{"formula": "Mg₄In₄Sn(001) slab", "sg": "I4/mmm", "case": "slab thickness = 8.8 Å", "xc": "v2-sregTM", "electronic DOS in a window of about ±0.2 eV centered on the Fermi energy [states/eV per atom]": 0.452}
{"formula": "CeRuSn", "sg": "C2/m", "xc": "PET-OMat-S (machine-learned potential)", "atomic volume [Å3/atom]": 23}
{"formula": "PdAlPb", "sg": "F-43m", "xc": "r2SCAN", "electronic DOS in a window of about ±0.4 eV centered on the Fermi energy [states/eV per atom]": 0.321}
{"formula": "SrAgSbSe₃", "sg": "P2₁/m", "xc": "MS1", "average electron effective mass [m0]": 0.26}
{"formula": "Ca₄RhAg₃", "sg": "R3̄m", "xc": "PBEsol", "B0 [GPa]": 49}
{"formula": "zircon-type ScAsO₄", "xc": "LDA+U", "theoretical Eg [eV]": 3.9}
{"formula": "TaCrN", "sg": "P31m", "case": "C substituting for N (site 2 of 2), 1 in 9", "xc": "HSE06", "energy of substitution [eV]": 0.8}
{"formula": "Cd₃ZnS₃Te", "sg": "P1", "case": "neutral Te vacancy defect (next to 2 Cd and 2 Zn), 32-atom supercell", "xc": "HSE06", "theoretical largest Eg near the Fermi energy [eV]": 1.812, "theoretical HOMO-LUMO energy gap ΔEHL [eV]": 1.812}
{"formula": "GaAl₄BP₆", "sg": "P1", "case": "neutral P vacancy defect (site 4 of 6), 24-atom simulation cell, with respect to the elemental phases", "xc": "revTPSS", "remark": "doubtful: it includes the strain energy of another functional's geometry", "formation energy [eV]": 3.3}
{"formula": "KNaZnO₂(001) slab", "sg": "C2/c", "case": "slab thickness = 8.9 Å", "xc": "SCAN+rVV10", "remark": "doubtful: it includes the strain energy of another functional's geometry", "surface energy σ [J m⁻²]": 0.7}
{"formula": "Na6Ag6Mn6Te11S", "sg": "P31m", "xc": "PBEsol", "remark": "not the ground state", "largest atomic spin magnetic moment [μ_B]": 4.302}
{"formula": "ordered In₀.₇₅Ga₀.₂₅Se", "sg": "R3m", "case": "neutral Ga vacancy defect, 32-atom simulation cell, with respect to the elemental phases", "xc": "HSE06+D3(BJ)", "remark": "doubtful: it includes the strain energy of another functional's geometry", "formation energy [eV]": 2.9}
{"formula": "Sn2PtSe6", "sg": "P-31m", "case": "sheet, 4 layers", "xc": "rVV10", "E_vac − E_VBM [eV]": 5.8}
{"formula": "Sc₆ZnSe₅", "sg": "C2/m", "xc": "PBEsol", "B0 [GPa]": 85}
{"formula": "Mo₂Pt₄Ni₃", "sg": "C2/m", "xc": "HISS+SOC", "theoretical Eg [eV]": 0.0}
{"formula": "HfAgZn", "case": "(100) film, about 8 Å thick (on the ordered crystal's own axes), with Au for the outermost Ag", "xc": "vdW-DF2", "electronic DOS in a window of about ±0.2 eV centered on the Fermi energy [states/eV per atom]": 0.826}